First-principles data

orthorhombic BaMgY2O5 (barium magnesium yttrium oxide) [Immm], (100) surface, 5.6 Å film by mBEEF => ionization potential 4.09 eV